La$_{4}$Rh$_{3}$Au (Pmm2) by r2SCAN → colour CIELAB (L*) 79, colour CIELAB (a*) -1, colour CIELAB (b*) 2, colour CIELAB (C*) 2
V2O3(OH)2 (C2/m) by r²SCAN+U+rVV10 → bulk modulus 87 GPa
C10H8Cl2O3 (Cc) by r²SCAN+rVV10 → calculated least direct gap 3.30 eV
CH$_{7}$N$_{7}$O$_{4}$ (Pc) by r²SCAN+rVV10 shifted to the HSE06 gap → refractive index at long wavelengths 1.70, electronic permittivity 2.91, refractive index at 589 nm 1.74, birefringence at long wavelengths 0.342, birefringence at 589 nm 0.375, Abbe number 25
La$_{3}$Au$_{2}$Sn$_{4}$ (C2/m) by r2SCAN → absorption of a small sphere in water (400 to 700 nm) 14 μm²/μm³, absorption of a small sphere in water (700 to 1350 nm) 5.8 μm²/μm³
C$_{22}$H$_{14}$N$_{2}$ (P$\bar{1}$) by r²SCAN+rVV10 → elastic constant (C44) 1.6 GPa, elastic constant (C55) 23.8 GPa, elastic constant (C66) 3.9 GPa, elastic constant (C14) 2.6 GPa, elastic constant (C15) 14.2 GPa, elastic constant (C16) 1.9 GPa
LaPdF$_{7}$ (P2$_{1}$/c) by r2SCAN → energy of formation -2.80 eV/atom
CsCmTe$_{4}$ (P4/nbm) by r²SCAN+rVV10 → mean Bader charge (Cs) 0.77 e, mean Bader charge (Cm) 1.61 e, mean Bader charge (Te) -0.59 e
Na$_{3}$FeS$_{3}$ (P2$_{1}$/c) by r2SCAN → hole mass (along a) 1.6 m_e, hole mass (normal to the ab plane) 6.2 m_e, hole mass (along b) 10 m_e
Ca$_{3}$MgNi$_{8}$ (R3m) by r2SCAN (remark: metallic, and in good metals electrons carry most of the heat) → bulk over shear modulus 2.15, longitudinal sound speed 5.46 km/s, transverse sound speed 2.93 km/s, mean sound speed 3.27 km/s, Debye temperature 399 K, minimum lattice thermal conductivity 1.1 W/(m K)
BaCu(TeO3)2 (C2/c) by r2SCAN → bulk modulus 41 GPa
Sc6GaSb2 (P-62m) by r2SCAN → absorption of a small sphere in water (400 to 700 nm) 16 μm²/μm³, absorption of a small sphere in water (700 to 1350 nm) 5.0 μm²/μm³